Calculations on Ru2Co3Si10 (I4/mmm) with r2SCAN meta-GGA yield a volume of 13.4 Å³ per atom. With rigid-ion Morse (force field), we obtain for ordered Zn2Ge0.5Si0.5O4 (I-4) (uniaxial [110] strain of +2%, laterally clamped) an energy relative to the unstrained cell of 2.659 meV/atom and a uniaxial stress, positive in tension of 3.621 GPa. With DFT-LDA, we obtain for Bi2Cu3Au3 (Amm2) an energy of formation of 0.10 eV per atom. Calculations on Sr3Ru2O5Br2 (I4/mmm) with MACE-MPA-0 (machine-learned potential) yield a bulk modulus of 64 GPa. Calculations on BiCaO3 (P2_1/c) with r2SCAN meta-GGA yield a calculated band gap of 0.97 eV. With DFT (PBE), we obtain for NbZrN2 (Fd-3m) a density of states within about 0.4 eV of the Fermi level of 0.365 states/eV per atom. With GFN1-xTB (tight binding), we obtain for titanium trisulfide (P2_1/m) ((001) in-plane biaxial strain of +1.5%, no out-of-plane cell relaxation) (remark: doubtful) a mean electron mass of 2.77 electron masses. With PET-OMAD-S (machine-learned potential), we obtain for Sn2SbAuSe5 (P3m1) (remark: without LO-TO splitting) a top optical phonon of 187 cm⁻¹.